Calculated properties

We ran r²SCAN on ordered MgS0.5Se0.5 (P3m1) and found that its volume is 24.3 Å³/atom. We ran GGA-PBEsol on Sc2GaSi2 (P4/mbm) and found that its lowest optical phonon at the zone centre (negative if imaginary) is 89.99 cm⁻¹, its resistivity from phonons at 300 K (in the basal plane) is 25.99 μΩ cm, its resistivity from phonons at 300 K (along c) is 26.69 μΩ cm, its electron-phonon coupling constant λ is 0.281 and its electrons' mean free path at 300 K is 8.204 nm. When BaCaAs2 (P-6m2) (-1% uniaxial strain along [1-100]) is calculated with PET-OMat-S+D3(BJ) (machine-learned potential), the energy relative to the unstrained cell is 0.324 meV/atom and the uniaxial stress, positive in tension is -0.351 GPa. When NaAgAlF6 (C2) is calculated with SevenNet-l3i5 (machine-learned potential) (remark: doubtful), the volume is 13.9 Å³/atom. We ran HSE on Mg3HgTe4 (P-43m) (+3% uniaxial strain along [001]) and found that its theoretical smallest direct gap is 1.891 eV, its energy relative to the unstrained cell is 2.374 meV/atom and its uniaxial stress, positive in tension is 0.775 GPa. When YRuAl (P-62m) is calculated with PBEsol+DMFT, the largest lasting moment of a d shell in the paramagnet is 0.061 μB, the largest instantaneous moment of a d shell is 1.442 μB and the mass enhancement of the quasiparticles is 1.075. We ran GGA-PBEsol on LiInS2 (I4_1/amd) and found that its static dielectric constant is 34.4. When ordered In0.8Al0.2Sb (I-4m2) (applied [110]–[001] shear of +1.5%) is calculated with r²SCAN, the lowest optical phonon at the zone centre (negative if imaginary) is 36.62 cm⁻¹. When CuC2N3 (Cmcm) is calculated with TPSS, the theoretical band gap is 2.56 eV. We ran SOGGA on chalcopyrite CdSnAs2 (I-42d) and found that its volume is 27.7 Å³/atom. When β-Sn ((110) biaxial strain, ε = -2%) is calculated with GFN1-xTB (tight binding) (remark: without LO-TO splitting), the highest zone-center phonon is 211 cm-1. As measured, unstrained Sn (β-Sn, I41/amd) has a highest zone-centre phonon of 132.5 cm⁻¹ (Γ5 mode, neutron scattering). When In2Ga2PSb3 (P3m1) is calculated with vdW-DF2, the lowest optical phonon at the zone centre (negative if imaginary) is 26.92 cm⁻¹.